Calculated properties

Task: estimate the r2SCAN with HSE06's shift result for non-crystalline Hf18.2Y12.5Zr9.7O29.8N29.8 (remark: a learned potential made the glass).
Answer: computed Tauc optical gap 3.23 eV and refractive index at 633 nm 2.454

Q: What does r2SCAN with HSE06's shift give for non-crystalline germanium zirconium tantalum oxide (Ge0.52Zr0.3Ta0.18O2.09) (remark: a learned potential made the glass)?
A: The computed Tauc optical gap is 5.16 eV and the refractive index at 633 nm is 1.909.